Simulation summary

* low-density a-InGaZnO₄ model with ρ = 4.75 g·cm⁻³, O atom (bonded to 2 In and 1 Ga at 1.85 to 2.15 Å), defect-free, quenched sample 5: HSE06 on r2SCAN geometries (remark: such values missed their lab check; a learned potential made the glass) ¹⁷O quadrupolar coupling constant C_Q 4.88 MHz